DFT results

We ran PBE+U on AlBa3O6V (C2/c, No. 15) and found that its average volume per atom is 15.8 Å³ per atom.
We ran PET-OMAD-S (machine-learned potential) on Cd2HgTe3 (C222) (+2% biaxial strain in the (001) plane) and found that its E_strain is 2.815 meV/atom and its average in-plane normal stress (+ tensile, − compressive) is 0.681 GPa.
When CaO6Sn2Sr (P4/mmm, No. 123) is calculated with r2SCAN meta-GGA (remark: doubtful: it includes the strain energy of another functional's geometry), the ΔEf is -2.46 eV per atom.
We ran DFT (PBEsol) on MoO5W (Cmmm, No. 65) and found that its average volume per atom is 17.6 Å³ per atom.
When Li2NbO6Ta (R-3, No. 148) is calculated with DFT (PBE), the lowest zone-center optical phonon frequency (negative if imaginary) is -113.7 cm^-1.
When AgCo (P4/mmm, No. 123) (in the CoPt lattice) is calculated with WC, the DOS within ~0.2 eV of EF is 1.115 states/eV per atom, the spin polarisation in the vicinity of the Fermi level is -74.57 % and the maximum site-projected spin moment is 1.679 Bohr magnetons.
When GeO3Zr (Pnma, No. 62) is calculated with DFT (PBEsol), the average volume per atom is 12.4 Å³ per atom.
We ran rev-vdW-DF2 on Ge2SbScTe5 (P3m1, No. 156) (+1.6% uniaxial deformation along [1-100]) and found that its calculated band gap is 0.36 eV.